amorphous InGaZnO4 quenched at 3 K/ps, O atom (bonded to 1 In, 1 Ga and 2 Zn; 2.90 Å from the defect) at interstitial H (charge -1; as a hydroxyl; nearest metals Ga at 2.4 Å, Ga at 2.5 Å, Zn at 2.5 Å, Ga at 2.6 Å and In at 2.7 Å)
functional: LAK on r2SCAN geometries
remark: such values missed their lab check; a learned potential made the glass; metals trap two of the electrons, and in HSE06 such forms are almost never as stable as charge +1; includes a lasting rearrangement of the glass
electric quadrupole coupling constant C_Q of the O-17 nucleus: -3.57 MHz